Computed values

formula & space group & case & method & average volume per atom [A^3/atom] \\
\hline
In$_2$AuSrGe & I4mm, no. 107 & -0.5% uniaxial deformation along [110] & HSE03 & 24.8 \\